LDA predicts that CdPb4S5 [I4/mmm] has an average volume per atom of 24.0 Å3/atom. HSE06 predicts that GaCu8Ge2 [Immm] has an average volume per atom of 13.2 Å3/atom. SevenNet-l3i5 (machine-learned potential) predicts that RhThAs [F-43m] has an average volume per atom of 23.1 Å3/atom. PBEsol gives Sn3Co2Y3 [C2/m] ((001) plane strained biaxially by -1.5%) an average volume per atom of 21.1 Å3/atom. MACE-MPA-0 (machine-learned potential) gives MgCu2-type Al2Tm an average volume per atom of 19.8 Å3/atom. rSCAN predicts that SnTiH6 [Fm-3m] has an average volume per atom of 12.9 Å3/atom. r2SCAN gives In7GaAs4Bi4 [Pm] (-1% uniaxial strain along [010]) an average volume per atom of 32.4 Å3/atom. r2SCAN gives Bi4Au3AgO8 [Imm2] an average volume per atom of 18.0 Å3/atom.